DFT results

Compound, System, Method, Remark, Result
antimony-doped SiGe (F-43m) with a dopant concentration of 2.2×10²⁰ atoms/cm³ (0.926% of the silicon replaced), "neutral dopants arranged periodically in an ordered alloy, cell fixed to the undoped r2SCAN cell", r²SCAN, not checked against measurements, mean Δa/a_0 (free cell) 0.078 %; dopant lattice expansion coefficient β = (Δa/a)/N 3.58 Å³; computed bandgap variation arising from impurity-induced lattice strain alone 0.004 eV
Si (Fd-3m) with Tl on 1.56% of the Si sites (7.7×10²⁰ cm⁻³), "periodic array of neutral dopants, at the undoped r2SCAN lattice", r²SCAN, -, mean Δa/a_0 (free cell) 0.323 %; dopant lattice expansion coefficient β = (Δa/a)/N 4.17 Å³
"Lu-doped InGaZnO₄ (R3m, 11.1% of In sites substituted, 1.4×10²¹ cm⁻³)", "regular array of neutral impurities, Ga and Zn on separate planes, crystal clamped at its undoped r2SCAN lattice", r²SCAN, not checked against measurements, mean Δa/a_0 (free cell) 0.060 %; (c − c₀)/c₀ expected on cell optimisation -0.175 %; relative change in lattice parameter perpendicular to c at zero stress 0.177 %; dopant lattice expansion coefficient β = (Δa/a)/N 0.44 Å³; computed bandgap variation arising from impurity-induced lattice strain alone -0.001 eV
ZnO (P63mc) with Se on 1.39% of the O sites (5.9×10²⁰ cm⁻³), "periodic array of neutral dopants, at the undoped r2SCAN lattice", r²SCAN, not checked against measurements, mean Δa/a_0 (free cell) 0.296 %; (c − c₀)/c₀ expected on cell optimisation 0.338 %; relative change in lattice parameter perpendicular to c at zero stress 0.275 %; dopant lattice expansion coefficient β = (Δa/a)/N 5.03 Å³; computed bandgap variation arising from impurity-induced lattice strain alone -0.014 eV
P-doped 3C-SiC (F-43m) with 3.12% of the Si sites substituted (1.5×10²¹ cm⁻³), "periodic neutral impurities, r2SCAN lattice of the undoped host", r²SCAN, not checked against measurements, mean Δa/a_0 (free cell) -0.137 %; dopant lattice expansion coefficient β = (Δa/a)/N -0.91 Å³; computed bandgap variation arising from impurity-induced lattice strain alone -0.003 eV
carbon-doped InP (F-43m) with a dopant concentration of 7.3×10²⁰ atoms/cm³ (3.7% of the phosphorus replaced), "neutral dopants in a periodic supercell, undoped r2SCAN+rVV10 lattice parameters", r²SCAN, not checked against measurements, mean Δa/a_0 (free cell) -0.516 %; dopant lattice expansion coefficient β = (Δa/a)/N -7.10 Å³; computed bandgap variation arising from impurity-induced lattice strain alone 0.090 eV
GaAs (F-43m) with Bi on 6.25% of the As sites (1.4×10²¹ cm⁻³), "periodic array of neutral dopants, at the undoped r2SCAN lattice", r²SCAN, -, mean Δa/a_0 (free cell) 0.741 %; dopant lattice expansion coefficient β = (Δa/a)/N 5.40 Å³
InGaZnO₄ (space group R3m) with 4% Sn substitution on the Ga sublattice (4.9×10²⁰ cm⁻³), "regular array of neutral impurities, Ga and Zn on separate planes, crystal clamped at its undoped r2SCAN lattice", r²SCAN, not checked against measurements, mean Δa/a_0 (free cell) 0.201 %; (c − c₀)/c₀ expected on cell optimisation 0.138 %; relative change in lattice parameter perpendicular to c at zero stress 0.232 %; dopant lattice expansion coefficient β = (Δa/a)/N 4.10 Å³; computed bandgap variation arising from impurity-induced lattice strain alone -0.022 eV
Ge (Fd-3m) with C on 1.56% of the Ge sites (6.8×10²⁰ cm⁻³), "periodic array of neutral dopants, at the undoped r2SCAN lattice", r²SCAN, -, mean Δa/a_0 (free cell) -0.579 %; dopant lattice expansion coefficient β = (Δa/a)/N -8.47 Å³
silicon-doped InP (F-43m) with a dopant concentration of 6.1×10²⁰ atoms/cm³ (3.12% of the indium replaced), "neutral dopants in a periodic supercell, undoped r2SCAN+rVV10 lattice parameters", r²SCAN, "not checked against measurements; rough, as the carriers share unlike valleys", mean Δa/a_0 (free cell) -0.178 %; dopant lattice expansion coefficient β = (Δa/a)/N -2.90 Å³; computed bandgap variation arising from impurity-induced lattice strain alone 0.031 eV